Computed values

formula  symmetry  case  functional  remark  result  measured
CoAgInSb  Pmn21  -  PET-OMat-S (machine-learned potential)  without LO-TO splitting  ω_max(Γ) 232 cm^-1  -
WNbMo2  C2/m  on the lattice of TaNbMo2  PBEsol  -  mean nearest-neighbour distance 2.743 Å; W-site bond length averaged over the 8 nearest neighbours 2.768 Å  -
Ge4NH4Br  -  sheet  PBEsol  doubtful  E_vac − E_CBM 3.30 eV  -
CdNa2Pb  F-43m  -  PBEsol  doubtful  mean magnitude of the group velocity on the Fermi surface 7.448 10⁵ m/s  -
MgO6Sr2W  I4/m  at 5 GPa  HSE06@PBE  -  calculated minimum direct band gap 4.820 eV  MgO6Sr2W (I4/m) at ambient pressure: optical gap = 3.6 eV (onset of absorption, approximate)
Co4PtSi10  C2/m  -  RPBE  -  D(E) averaged from about 0.4 eV below to about 0.4 eV above EF 0.306 states/eV per atom  -
B7GaN8  Imm2  -  PET-OMAD-S (machine-learned potential)  doubtful: it includes the strain energy of another functional's geometry  E_f -0.93 eV/atom  -
AlB4Zr  Pmmm  +2% biaxial strain in the (001) plane  PBE  -  lowest zone-center optical phonon frequency (negative if imaginary) 118.7 cm^-1  -